First-principles data

underdense amorphous InGaZnO4 of density 4.75 g/cm³, In atom (neighbours O at 2.09, 2.10, 2.12, 2.13 and 2.13 Å; nearest metal Ga at 3.19 Å), sample 3, generated by quenching, no defect introduced; LAK ΔSCF on r2SCAN geometries (remark: not checked against measurements; a learned potential made the glass); ΔBE(In 3d) relative to the In mean in the defect-free film: -0.35 eV